DFT results

compound & symmetry & method & result \\
\hline
strontium fluoroiodide (SrIF) & P4/nmm & PBEsol ΔSCF & Stokes shift of the Ce³⁺ emission 0.15 eV; E$_{CBM}$ − E(Ce³⁺ 5d) 1.75 eV \\
strontium bromide iodide (SrIBr) & Pnma & PBEsol ΔSCF & Stokes shift of the Ce³⁺ emission 0.59 eV; E$_{CBM}$ − E(Ce³⁺ 5d) 1.40 eV \\
CaBe2(PO4)2 & P21/c & PBEsol ΔSCF & Stokes shift of the Ce³⁺ emission 0.17 eV \\
Sr$_{2}$BN$_{2}$F & Pnma & PBEsol ΔSCF & Stokes shift of the Ce³⁺ emission 0.51 eV \\
strontium hydride iodide (SrHI) & P4/nmm & PBEsol ΔSCF & Stokes shift of the Ce³⁺ emission 0.48 eV; E$_{CBM}$ − E(Ce³⁺ 5d) 1.14 eV \\
SrYSi$_{4}$N$_{7}$ & P6$_{3}$mc & PBEsol ΔSCF & Stokes shift of the Ce³⁺ emission 0.62 eV \\
CaP$_{2}$O$_{4}$F$_{4}$ & C2/c & PBEsol ΔSCF & Stokes shift of the Ce³⁺ emission 0.25 eV \\